substitutional Cu on Ni sites at the Σ3 (111)[1-10] STGB in CsCl-structured NiAl (areal solute density 3.52 atoms/nm²) was studied in DFT (r2SCAN), where its shortest Cu-Ni contact equals 2.35 angstrom, its shortest Cu-Al contact equals 2.42 angstrom, its Bader charge q_B of the Cu impurity equals -1.56 e and its grain boundary expansion relative to the clean boundary, measured along the boundary normal equals 0.03 angstrom.